Computed values

Compound  Space group  Case  Functional  Computed bandgap energy [eV]  experimental value
β-CuCNS  R3m  -  r2SCAN meta-GGA  2.38  optical gap 3.6 eV (β, p-type, absorption edge at 345 nm, diffuse reflectance)
monoclinic Pb3TeSeI2  Cm, monoclinic  -  HSE06 hybrid DFT  1.80  -
2H-CuYO2  P63/mmc, hexagonal  under biaxial strain of -3% in the (0001) plane  DFT-LDA  2.67  unstrained CuYO2 (phase not stated): optical gap 3.5 eV
tetragonal Al3Ga2N4P  I-4m2, tetragonal  -  HSE06 hybrid DFT  0.83  -
tetragonal MoSrNO2  P4/mmm, tetragonal  -  HSE06 hybrid DFT  0.00  -
orthorhombic VCaSe3  Pnma, orthorhombic  -  HSEsol  0.00  -
Nb3FeCu  Fmmm  -  DFT (PBEsol)  0.00  -
monoclinic Hg10Au3AgMg2  Cm, monoclinic  -  OFR2  0.00  -
trigonal MoWNbS6  P3m1, trigonal  uniaxial strain ε = -3% along [11-20]  MS-B86bl  0.00  -
orthorhombic Na2H11PO8  Pmn21, orthorhombic  -  DFT-LDA  5.41  -
V3Mo3Si2  R32  +5.4% shear strain between [1-100] and [0001]  HSE06 hybrid DFT  0.00  -
tetragonal MoCrN2  P4/mmm, tetragonal  at 9 gigapascals  PBEsol+DMFT  0.00  -
trigonal PtSnTi2S8  P3m1, trigonal  under biaxial strain of -2.4% in the (0001) plane, other dimensions fixed  MN15  2.36  -
Sb4Se4TeS  C2/m  -  DFT-LDA  0.00  -
tetragonal Al8PdIrFe6  I4/mmm, tetragonal  -  DFT (PBEsol)  0.00  -
tetragonal CdPdSr2  P4/mmm, tetragonal  -  DFT (PBEsol)  0.00  -